Calculated properties

With HSE06, we obtain for CBTSe (BaCu2SnSe4) [Ama2, no. 40] a calculated band gap of 1.53 eV. In experiments on it, the band gap is 1.72 eV (orthorhombic).